the reaction Ru(tmm)(CO)* → Ru(tmm)* + CO* on Ru(10-11), tmm: trimethylenemethane
functional: rev-vdW-DF2
remark: this method missed its lab check
transition-state energy relative to the adsorbed reactant: 0.20 eV

CH3N(CH)CH2CH2N(CH2)CH3(ads) → CH3N(C)CH2CH2N(CH2)CH3(ads) + H(ads) on CoAl(110) with mixed Al/Co termination
functional: optB88-vdW//rev-vdW-DF2
remark: the same calculation in rev-vdW-DF2 missed its lab check
transition-state energy relative to the adsorbed reactant: 0.26 eV

the reaction MoOCl* → MoCl* + O* on Si-terminated tetragonal MoSi2(112)
functional: RPBE//rev-vdW-DF2
transition-state energy relative to the adsorbed reactant: 1.14 eV

dissociation of adsorbed CH2CH into adsorbed C2H2 and H on Ir(111)
functional: rev-vdW-DF2
remark: this method missed its lab check
transition-state energy relative to the adsorbed reactant: 0.32 eV

hfac loss from SiOC(CF3)(CHC(CF3)(O))* to give Si* and hfac* on Cu(111), hfac: hexafluoroacetylacetonate
functional: RPBE//rev-vdW-DF2
remark: only an estimate, as no saddle converged; the top lies below the separated reactants or products
transition-state energy relative to the adsorbed reactant: -0.08 eV

reaction HN(CH3)2(a) → CH3NHCH2(a) + H(a) on RhSi(011) in the MnP structure with Si termination (axes b < a < c)
functional: optB88-vdW//rev-vdW-DF2
remark: the same calculation in rev-vdW-DF2 missed its lab check
transition-state energy relative to the adsorbed reactant: 1.53 eV
saddle-point energy with respect to the gaseous reactant: -0.09 eV

reaction Ni(tmeda)(C2H5)Cl* → Ni(tmeda)(C2H4)Cl* + H* on Al/Ni-terminated NiAl(110), tmeda: tetramethylethylenediamine
functional: r2SCAN+rVV10//rev-vdW-DF2
remark: the same calculation in rev-vdW-DF2 missed its lab check
transition-state energy relative to the adsorbed reactant: 1.33 eV

SiH3CH2CHCH2* dissociation into CH2CHCH2* and SiH3* on the Co/Si-terminated CoSi(100) surface
functional: r2SCAN+rVV10//rev-vdW-DF2
remark: the same calculation in rev-vdW-DF2 missed its lab check; it probably has a faster way to split; the slab's lower magnetic state isn't used
transition-state energy relative to the adsorbed reactant: 1.16 eV
saddle-point energy with respect to the gaseous reactant: -1.36 eV

dissociation of adsorbed CF3 into adsorbed CF2 and F on Mo(110)
functional: rev-vdW-DF2
remark: this method missed its lab check; further bonds break past the saddle
transition-state energy relative to the adsorbed reactant: 0.09 eV

Ta(C2H5)Cl4(a) → Ta(C2H4)Cl4(a) + H(a) on the Al-terminated (110) face of Al3Ta
functional: RPBE//rev-vdW-DF2
remark: the barrier may be too low, as DFT didn't follow the whole path
transition-state energy relative to the adsorbed reactant: 0.81 eV

Al(N(CH3)2)Cl2* → Al(N(CH3)2)Cl* + Cl* on the Al/Rh-terminated RhAl(110) surface
functional: r2SCAN+rVV10//rev-vdW-DF2
remark: the same calculation in rev-vdW-DF2 missed its lab check
transition-state energy relative to the adsorbed reactant: 0.15 eV
saddle-point energy with respect to the gaseous reactant: -2.45 eV

H loss from adsorbed CHC to give C2* and H* on β-Mo2N(001) with Mo/N termination
functional: optB88-vdW//rev-vdW-DF2
remark: the same calculation in rev-vdW-DF2 missed its lab check
transition-state energy relative to the adsorbed reactant: 1.07 eV

the reaction CH2N* → CH2* + N* on Si-terminated tetragonal WSi2(112)
functional: r2SCAN+rVV10//rev-vdW-DF2
remark: the same calculation in rev-vdW-DF2 missed its lab check; the surface itself rearranges
transition-state energy relative to the adsorbed reactant: 1.06 eV

the reaction Rh(acac)(CO)2* → Rh(acac)(CO)* + CO* on Rh(111) precovered with 1.3 acac per nm², 1.57 nm² cell, acac: acetylacetonate
functional: optB88-vdW//rev-vdW-DF2
remark: the same calculation in rev-vdW-DF2 missed its lab check on clean surfaces' barriers
transition-state energy relative to the adsorbed reactant: 0.40 eV
saddle-point energy with respect to the gaseous reactant: -2.90 eV
ETS(covered) − ETS(clean), both relative to the gas phase: 0.13 eV

CH2NH2(a) → CHNH2(a) + H(a) on the Al-terminated (001) face of θ-CuAl2
functional: optB88-vdW//rev-vdW-DF2
remark: the same calculation in rev-vdW-DF2 missed its lab check
transition-state energy relative to the adsorbed reactant: 1.50 eV

dissociation of adsorbed CH2C(O)CHC(CH2)O into adsorbed CH2C(O)CHC(CH)O and H on Co(0001)
functional: RPBE//rev-vdW-DF2
transition-state energy relative to the adsorbed reactant: 0.91 eV